First-principles data

At the r2SCAN with semicore states level, an O atom (bonded to 1 In, 1 Ga and 1 Zn at 1.80 to 2.16 Å) in amorphous InGaZnO₄ cooled from the melt at 3 K/ps (defect-free, quenched sample 2) (remark: such values missed their lab check; a learned potential made the glass) shows a ¹⁷O quadrupole coupling C_Q (eQV_zz/h) of 4.94 MHz.

At the HSE06 ΔSCF level, an Al atom (bonded to 4 O at 1.77 to 1.86 Å; 0.9 Å into the amorphous Al2O3 from the interface) in a stack of a-HfO₂ on a-Al₂O₃ (remark: atoms' shifts narrowly missed their lab check; one small model of the interface; the frozen core made Al's shifts 12% off in test molecules) shows an Al 2p core-electron binding energy shift (ΔCEBE), with the a-Al₂O₃ interior average set to zero of 0.16 eV.